| crystal | functional | remark | result |
|---|---|---|---|
| H interstitial in amorphous In-Si-O (In:Si = 5:1) | HSE06 | a learned potential made the glass; not checked against measurements; the RPA puts such levels lower in energy; some of its traps are shallow in r2SCAN, and may ionise in a larger cell | standard deviation over sites of the Fermi level at which charge states +1 and -1 have equal formation energy 0.18 eV; standard deviation of the (+1/-1) charge transition level over sites, after any downhill hop in each charge state 0.20 eV |
| H_O in a-InSbO (In:Sb = 5:1) | HSE06 | a learned potential made the glass; not checked against measurements; the RPA puts such levels lower in energy; some of its traps are shallow in r2SCAN, and may ionise in a larger cell | standard deviation over sites of the Fermi level at which charge states +1 and -1 have equal formation energy 0.11 eV; standard deviation of the (+1/-1) charge transition level over sites, after any downhill hop in each charge state 0.17 eV |
| O interstitial in amorphous Ga-Zn-O (Ga:Zn = 1:2) | r²SCAN | a learned potential made the glass; not checked against measurements, and a related check on crystals missed | standard deviation over sites of the Fermi level at which charge states 0 and -2 have equal formation energy 0.19 eV; standard deviation σ of the site-resolved (0/-2) charge-state transition levels referenced to the valence-band maximum 0.20 eV |
| H interstitial in amorphous In-Sn-Zn-O (In:Sn:Zn = 1:1:1) | HISS | a learned potential made the glass; not checked against measurements | standard deviation of ε(+1/-1) across sites (hydride only for q = -1) 0.29 eV |
| interstitial H in amorphous In-Ti oxide (In:Ti = 5:1) | HSE06 | a learned potential made the glass; not checked against measurements; the RPA puts such levels lower in energy; single trapped electrons weren't searched, and may be lower in hybrids; some of its traps are shallow in r2SCAN, and may ionise in a larger cell | standard deviation over sites of the Fermi level at which charge states +1 and -1 have equal formation energy 0.20 eV; standard deviation of the (+1/-1) charge transition level over sites, after any downhill hop in each charge state 0.19 eV |
| H_O in a-InMgO (In:Mg = 5:1) | HSE06 | a learned potential made the glass; not checked against measurements; the RPA puts such levels lower in energy; only 6 of 12 sites gave a value; leaves out sites that trap nothing; some of its traps are shallow in r2SCAN, and may ionise in a larger cell | standard deviation over sites of the Fermi level at which charge states +1 and -1 have equal formation energy 0.34 eV; standard deviation of the (+1/-1) charge transition level over sites, after any downhill hop in each charge state 0.39 eV |